r2SCAN meta-GGA run on Cu3VS2Te2 in Cmm2 finished: computed widest gap near the Fermi level = 0.689 eV, computed gap between filled and empty levels = 0.689 eV
DFT (PBEsol) run on Zn6CuPtBa2 in R-3m, Li-on-Zn substitution, 1/18 substitution finished: substitution energy = 0.10 eV